Calculated properties

| crystal | case | method | result |
|---|---|---|---|
| formation of Mo(SiCl2F)F4 from MoF5 and SiCl2 via gas-phase insertion | - | ωB97X-D3(BJ) | length of the first reactant's molybdenum–fluorine bond undergoing reaction 1.81 Å; Mayer bond order (MBO) of the reactive Mo–F bond in the first reactant 0.96; Hirshfeld atomic charge on molybdenum in reactant 1 1.08 e |
| the product complex of the gas-phase ligand exchange MoO2F2 + Al(CH3)2Cl → MoO2ClF + Al(CH3)2F | singlet | ωB97X-D3(BJ) | Mo–F separation for the bond that undergoes scission in the reaction 2.27 Å; Mo-F MBO (bond broken on reaction) 0.27; Al–Cl separation for the bond that undergoes scission in the reaction 3.95 Å; Al-Cl MBO (bond broken on reaction) 0.00; distance between the Mo and Cl atoms that become bonded in the reaction 2.23 Å; Mayer bond order for the molybdenum–chlorine bond established in the course of the reaction 1.11 |
| activated complex through which MoF6 and Zn(C2H5)2 exchange ligands in the gas phase to form Mo(C2H5)F5 and Zn(C2H5)F | singlet pathway | ωB97X-D3(BJ) | distance between the Mo and F atoms of the bond being broken 1.87 Å; Mayer bond index of the breaking Mo···F bond 0.83; distance between the Zn and C atoms of the bond being broken 2.00 Å; Mayer bond index of the breaking Zn···C bond 0.77; length of the developing molybdenum–carbon bond 3.05 Å; Mayer bond order of the incipient Mo···C bond 0.30 |
| vapor-phase conversion of MoO2F2 and AlH3 into MoH(O)2F and AlH2F by exchange of ligands | - | ωB97X-D3(BJ) | length of the first reactant's molybdenum–fluorine bond undergoing reaction 1.84 Å; Mayer bond order (MBO) of the reactive Mo–F bond in the first reactant 0.82; Hirshfeld atomic charge on molybdenum in reactant 1 1.10 e; Al–H bond length (reacting bond, second reactant) 1.59 Å; Al–H Mayer bond order in the second reactant (reacting bond) 0.95; Hirshfeld partial charge on the Al atom of the second reactant 0.49 e |
| gas-phase transition state leading from MoOF4 and cyclic OSiH2OSiH2OSiH2 to MoO(OSiH2OSiH2OSiH2F)F3 | singlet path; second reactant: a molecular model of a siloxane ring of three Si; surface modeled: silica | ωB97X-V | distance between the Mo and F atoms of the bond being broken 2.16 Å; Mayer bond index of the breaking Mo···F bond 0.30; distance between the Si and O atoms of the bond being broken 1.99 Å; Mayer bond index of the breaking Si···O bond 0.47; length of the developing molybdenum–oxygen bond 2.01 Å; Mayer bond order of the incipient Mo···O bond 0.56 |
| gas-phase conversion of MoO2F2 to MoO2FI via protonolysis by HI with release of HF | - | ωB97X-D3(BJ) | length of the first reactant's molybdenum–fluorine bond undergoing reaction 1.84 Å; Mayer bond order (MBO) of the reactive Mo–F bond in the first reactant 0.82; Hirshfeld atomic charge on molybdenum in reactant 1 1.10 e; H–I bond length (reacting bond, second reactant) 1.61 Å; H–I Mayer bond order in the second reactant (reacting bond) 0.99 |
| gas-phase reaction MoOF4 + SiH3OSiOSiH3 → MoO(SiF(OSiH3)2)F3 | second reactant: a molecular model of a twofold Si, which is a silylene; surface modeled: silica | ωB97X-D3(BJ) | Mo–F distance in the product (broken bond) 3.24 Å; Mayer bond order between the formerly bonded Mo and F atoms in the product 0.02; length of the newly formed Mo–Si bond in the product 2.54 Å; Mayer bond order of the product's new molybdenum–silicon bond 0.83; length of the newly formed Si–F bond in the product 1.60 Å; Mayer bond order of the product's new silicon–fluorine bond 1.16 |